| Compound | Space group | Case | Theory | ΔV/V_0 at shear strain γ = 1.4% [%] | ΔV/V_0 at shear strain γ = 3.5% [%] | ΔV/V_0 at shear strain γ = 7% [%] | ΔV/V_0 at shear strain γ = 10.5% [%] |
|---|---|---|---|---|---|---|---|
| TiN | Fm3̄m, cubic | relaxed shear on the (110) plane in the [11̄0] direction at a fixed hydrostatic pressure of −2 GPa, stress and strain measured from equilibrium at that pressure | r2SCAN meta-GGA | 0.0 | 0.2 | 0.8 | 1.8 |